DFT results

At the r2SCAN+rVV10 level, a RuAl(110) coating on Al₂O₃(0001) (corundum type) shows a separation between the metal and substrate slabs of 2.02 Å.
According to a dielectric-dependent hybrid + spin-orbit coupling, Pb₀.₅Sr₀.₅ZrO₃/SrHfO₃ on PbZr₀.₅Hf₀.₅O₃(001) has a valence band step from SrHfO3 to Pb0.5Sr0.5ZrO3 of 1.257 eV, a calculated band gap Eg of Pb0.5Sr0.5ZrO3 of 4.314 eV and a calculated band gap Eg of SrHfO₃ of 6.403 eV.
According to a dielectric-dependent hybrid + spin-orbit coupling, β-Ga₂O₃/β-Al₀.₂₅In₀.₅Ga₁.₂₅O₃ on β-Ga₂O₃(010) has a conduction band step from β-Ga₂O₃ to β-Al₀.₂₅In₀.₅Ga₁.₂₅O₃ of -0.306 eV, a calculated band gap Eg of β-Ga₂O₃ of 5.041 eV and a calculated band gap Eg of β-Al₀.₂₅In₀.₅Ga₁.₂₅O₃ of 4.582 eV.
According to HSE06 hybrid DFT, F-43m AlSb(110) on F-43m ZnTe(110) (remark: this method missed its lab check) has a conduction band step from ZnTe to AlSb of 0.05 eV.
At the r2SCAN+rVV10 level, an Ir(111) coating on rhombohedral MoB2-type MoB₂(10−14) shows an interfacial work of separation of 4.03 J/m2, a metal–substrate work of adhesion Wa (not exceeding 2σ_metal) of 4.03 J/m2 and a separation between the metal and substrate slabs of 1.94 Å.
According to r2SCAN with HSE06 band edges, the CoTi–a-ZrO₂ interface (remark: a learned potential made the glass; doubtful) has a Schottky barrier to the valence band of 4.044 eV.
According to r2SCAN+rVV10 with HSE06 band edges, Pnma Sb2S3(100) on F-43m AlAs(110) has a valence band step from AlAs to Sb₂S₃ of -0.96 eV and a conduction band step from AlAs to Sb₂S₃ of -1.16 eV.
At the HSE06 with r2SCAN's spin-orbit shift level, a vertical W₀.₇₅Mo₀.₂₅Se₂/SnSe₂ heterostructure of monolayers shows a calculated band gap Eg of SnSe₂ of 1.452 eV and a calculated band gap Eg of W0.75Mo0.25Se2 of 1.741 eV.
At the r2SCAN with HSE06 band edges level, the ScIn₃/6H-SiC(000-1) interface (remark: this method failed its lab check) shows a Schottky barrier to the conduction band of 1.13 eV and a Schottky barrier to the valence band of 1.78 eV.
According to dielectric-dependent PBE0, amorphous P0.9Mg0.1O2.35 on GaN (remark: a learned potential made the glass) has a calculated band gap of the dielectric of 9.075 eV.
According to r2SCAN+rVV10 with HSE06 band edges, a Mo(110) coating on Ga₂O₃(01−12) (corundum type) (remark: the interface didn't stay intact) has a Schottky barrier to the conduction band of 0.69 eV.
At the r2SCAN+rVV10 level, Tl(0001) on Si-ended Ti3SiC2(0001) (312 MAX structure) shows an interfacial work of separation of 1.18 J/m2, a metal–substrate work of adhesion Wa (not exceeding 2σ_metal) of 0.94 J/m2, a θc of 0 ° and a separation between the metal and substrate slabs of 2.52 Å.